First-principles data

formula & symmetry & functional & magnetization M [Bohr magnetons per atom] \\
\hline
AgIr$_3$O$_8$ & C2/m & r2SCAN & 0.00 \\
Cu20Ge3Si3 & R3m & r2SCAN & 0.00 \\